With r2SCAN+rVV10 with HSE06 band edges, we obtain for cubic GaSb(111)A/hexagonal WS2(0001) a valence offset (film less substrate) of 1.09 eV and a conduction offset (film less substrate) of 0.20 eV.
Calculations on tetragonal AuBr(001)/InSe(0001) (P-6m2) with r2SCAN+rVV10 with HSE06 band edges yield a valence offset (film less substrate) of -0.18 eV and a conduction offset (film less substrate) of 1.22 eV.